First-principles data

crystal	system	method	remark	result
4H-carborundum	carbon–oxygen complex (C_Si–O_i), 4H polytype, charge 0, on the Si site with 4 C at 1.88 to 1.89 Å and the C site with 4 Si at 1.88 to 1.90 Å, atom: O with 1 C at 1.42 Å and 2 Si at 1.61 to 1.96 Å, part of the defect	PBEsol ΔSCF on r2SCAN geometries	such values missed their lab check	core-level O 1s binding-energy shift (relative to O on C's site at charge +2) -1.84 eV
surface reaction RhF* + H* = Rh* + HF* on the (111) facet of Rh	-	rev-vdW-DF2	the saddle is only one stage's, and another may be higher; DFT didn't follow the whole path	Rh-F distance in the transition state (breaking bond) 2.05 Å; F-H distance in the transition state (forming bond) 1.41 Å; magnitude of the transition state's imaginary frequency (rigid slab) 544 cm-1; net Bader charge on the adsorbate in the transition state -0.04 e; zero-point correction to the forward barrier -0.07 eV